Computed values

Within MS2, ordered Ge<sub>1.5</sub>Si<sub>1.5</sub>N<sub>4</sub> (P-6) (+0.5% biaxial strain in the (0001) plane) (remark: doubtful) is found to have a hole effective mass (harmonic mean over directions) of 3.639 m_e.